DFT results

RbK2Al3F12 (R-3m) by hybrid DFT (HSE06) -> calculated electronic band gap 8.93 eV
MgCeCl6 (C2/m, #12) by r2SCAN+rVV10 -> first-neighbor distance r(Mg–Cl) 2.49 Å, first-neighbor distance r(Ce–Cl) 2.61 Å
AlZn2Pt2RhZr3 (Amm2, #38) by DFT (r2SCAN) -> C44 49.0 GPa, C55 69.4 GPa, C66 72.9 GPa
MoTm2SbO8 (Cmmm, #65) by r2SCAN+U shifted to the HSE06 gap (remark: 4f levels left out) -> direct optical absorption onset E_onset at 1 μm⁻¹ 3.12 eV, calculated energy difference ΔE (absorption onset minus band gap) 0.17 eV, direct optical absorption onset E_onset at 10 μm⁻¹ 3.58 eV, absorption coefficient at 589 nm from direct transitions 0.00 per μm, ideal solar conversion efficiency of a 0.5 micron thick PV cell without phonon-assisted absorption 3.3 %
La2GaSb4 (P-4m2) by r2SCAN+rVV10 -> resistivity–mean free path product along the worst axis 161 ×10⁻¹⁶ Ω m²
Rb4OTe (Cmcm, #63) by r2SCAN+rVV10 -> electron occupation of the 4p subshell per rubidium atom 6.0, mean energy of the filled rubidium 4p states measured from the valence band edge -11.42 eV, electron occupation of the 2p subshell per oxygen atom 5.4, mean energy of the filled oxygen 2p states measured from the valence band edge -0.34 eV, electron occupation of the 5s subshell per tellurium atom 1.8, mean energy of the filled tellurium 5s states measured from the valence band edge -9.61 eV
Cs2NaAu3C6N6 (P6_3/mmc, #194) by DFT (r2SCAN) -> shear modulus 5.3 GPa, Young's modulus (Y) 14.4 GPa, Poisson ratio (ν) 0.35, D_calc 4.44 g/cc, bulk modulus 13.5 GPa, universal anisotropy index A^U 8.0
CaTlLiO3 (P2_1/m, #11) by r2SCAN shifted to the HSE06 gap -> RI (long-wavelength limit) 2.09, high-frequency relative permittivity 4.37, n(589 nm) 2.20, Δn (long-wavelength limit) 0.133, birefringence value (Δn) at λ = 589 nm 0.157, direct optical absorption onset E_onset at 1 μm⁻¹ 2.76 eV
Zn3AsBr3 (Pm, #6) by r2SCAN with spin–orbit coupling -> magnitude of the valence-band spin splitting 0.00 meV, spin-splitting parameter α of the valence band 0.14 eV Å, conduction band spin-splitting energy 0.00 meV, spin-splitting strength α in the conduction band 0.06 eV Å
Ac2NiOsO8 (P-1) by r2SCAN+U shifted to the HSE06 gap -> calculated energy difference ΔE (absorption onset minus band gap) 0.04 eV, direct optical absorption onset E_onset at 10 μm⁻¹ 1.41 eV, absorption coefficient at 589 nm from direct transitions 12 per μm, ideal solar conversion efficiency of a 0.5 micron thick PV cell without phonon-assisted absorption 31.6 %
Ga5Ir3Ca2 (Ibam, #72) by DFT (r2SCAN) -> resistivity–mean free path product along the worst axis 29.6 ×10⁻¹⁶ Ω m²
Ni2HfYAs2 (P6_3/mmc, #194) by DFT (r2SCAN) -> unscreened intraband plasma energy 3.05 eV, minimum principal-axis bare plasma energy ħω_p,min 2.90 eV, energy of the lowest plasmon mode 17.45 eV, solar absorptance of an opaque sample 56 %, visible light transmittance of a 10 nm film 30 %, spectral width of the indefinite-permittivity range 0.00 eV
TiLiCsCl6 (P312, #149) by r2SCAN+rVV10 -> m_h* (ab plane) 7.0 m0, effective mass of holes in the c direction 41 m0
orthorhombic LaScO3 (Pnma) by r2SCAN with spin–orbit coupling -> magnitude of the valence-band spin splitting 0.00 meV, spin-splitting parameter α of the valence band 0.00 eV Å, conduction band spin-splitting energy 0.00 meV, spin-splitting strength α in the conduction band 0.00 eV Å
orthorhombic BiF3 by r2SCAN shifted to the HSE06 gap -> refractive index at 589 nm for light polarized along a 1.88, refractive index along the b axis at 589 nm 1.87, n_c(589 nm) 1.83 [measured: BiF3 (phase not stated): refractive index = 1.74 (at 589 nm)]
C14H16CdN2O6S (C2/c, #15) by r2SCAN+rVV10 shifted to the HSE06 gap -> RI (long-wavelength limit) 1.85, high-frequency relative permittivity 3.41, n(589 nm) 1.92, Δn (long-wavelength limit) 0.425, birefringence value (Δn) at λ = 589 nm 0.527, ν_d 14
In3Ni2La2 (C2/m, #12) by DFT (r2SCAN) -> C11 95.2 GPa, C12 60.1 GPa, C13 59.7 GPa, C22 106 GPa, C23 67.3 GPa, C33 97.3 GPa
ZrCuAgSe3 (Cmcm, #63) by DFT (r2SCAN) -> electron DOS mass m_de 0.70 m0, effective density of states for electrons at T = 300 K 1.5e+19 per cm³, splitting between the lowest and second-lowest conduction bands 0.00 eV, effective mass of holes 0.50 m0, hole DOS effective mass 1.4 m0, valence band effective density of states N_v at 300 K 4.1e+19 per cm³
Ti2AsSe2 (R-3m, #166) by r2SCAN+rVV10 -> mean net atomic charge of Ti from Bader analysis 1.59 e, mean net atomic charge of As from Bader analysis -1.46 e, mean net atomic charge of Se from Bader analysis -0.86 e
Mn2Fe2IrPtAl2 (P-4m2) by DFT (r2SCAN) -> mean net atomic charge of Mn from Bader analysis 0.70 e, mean net atomic charge of Fe from Bader analysis -0.11 e, mean net atomic charge of Ir from Bader analysis -2.58 e, mean net atomic charge of Pt from Bader analysis -2.36 e, mean net atomic charge of Al from Bader analysis 1.88 e
Ac2CuSbS5 (Cmc21) by DFT (r2SCAN) -> EFG V_zz (Cu) 2.51 ×10²¹ V/m², electric field gradient asymmetry η at the copper nucleus 0.11, absolute value of the nuclear quadrupole coupling constant of copper 13.3 MHz, highest pure quadrupole resonance frequency of copper 6.68 MHz, EFG V_zz (Sb) -12.7 ×10²¹ V/m², electric field gradient asymmetry η at the antimony nucleus 0.28
C10H10Br6N2O2U (P-1, #2) by r2SCAN shifted to the HSE06 gap with spin–orbit coupling -> real part of the refractive index at 589 nm with the electric field 26° off the a axis 1.69, refractive index at 589 nm in a direction 47° from the b axis 1.85, refractive index at 589 nm in a direction 44° from the b axis 2.00
AlFeCo2 (P4/mmm, #123) by DFT (r2SCAN) -> Co 3d PDOS at E_F (states/eV/Co atom) 0.19, Fe 3d PDOS at E_F (states/eV/Fe atom) 0.084, Al 3p PDOS at E_F (states/eV/Al atom) 0.16
Mg2BiBr (Cmcm) by hybrid DFT (HSE06) -> calculated electronic band gap 1.72 eV
YKGeS4 (P2_1, #4) by r2SCAN+rVV10 -> electron effective mass 1.40 m0
C6H12N2O8S2 (P-1, #2) by hybrid DFT (HSE06) -> calculated smallest direct gap 5.47 eV, calculated band gap with SOC 5.47 eV
Au5La4Sr (P4/mmm, #123) by DFT (r2SCAN) -> imaginary part of the dielectric constant due to interband transitions at 3 eV 3.6, imaginary part of the dielectric constant due to interband transitions at 5 eV 8.2
Sc3SiN (P4/mbm, #127) by DFT (r2SCAN) -> color coordinate L* 68, a* 0.00, colour coordinate b* -1, chroma (C*_ab) 1
VPt4Zn3 (P4/mmm) by DFT (r2SCAN) -> ω_p 4.20 eV, v_F,rms 5.29 ×10⁵ m/s, interconnect figure of merit ρλ 16.3 ×10⁻¹⁶ Ω m², minimum plasma frequency 3.75 eV, largest principal value of ω_p 4.40 eV, resistivity–mean free path product along the best axis 14.9 ×10⁻¹⁶ Ω m²
AuMg3Y4 (P4/mmm, #123) by DFT (r2SCAN) -> fractional change in magnetic moment per fractional change in volume 1.06, bulk modulus 51.2 GPa
AlGa2La3O9 (P-3m1, #164) by DFT (r2SCAN) -> volume 11.4 A^3/atom
Ni2Ge3O8 (C2/m, #12) by r2SCAN+U -> C46 7.3 GPa